crystal & system & functional & calculated band gap of the thin slab before the reaction step (surface states included) [eV] & position of the slab's highest filled level on the vacuum scale prior to the reaction step [eV] & lowest unoccupied orbital energy of the unreacted slab on the vacuum scale [eV] & calculated thin-slab band gap including surface states at the transition state [eV] & calculated band gap of the thin slab after the reaction step (surface states included, any gas-phase product removed) [eV] & slab HOMO energy vs. vacuum after reaction (any gas-phase product removed) [eV] \\
\hline
hydroxylated α-cristobalite SiO$_2$(101) (single silanols, 4.9 OH/nm²) & reaction O-H* + SiHMe3 → O-SiMe3* + H2 (first ligand exchange), cell area 1.63 nm² & HSE06-D3(BJ)//r²SCAN+rVV10 & 7.75 & -9.19 & -1.44 & 6.57 & 6.86 & -8.06 \\